{"compound": "zinc blende ZnO doped with 66.7% Mg on the cation sites", "system": "zero stress, one Mg32Zn16O48 special quasirandom structure (SQS)", "method": "HSE06 on r2SCAN+rVV10 geometries", "remark": "not checked against measurements", "valence band offset relative to the wurtzite phase (anion-aligned) [eV]": -0.04, "conduction band edge position relative to the wurtzite conduction band edge, aligned at the anions [eV]": -0.14}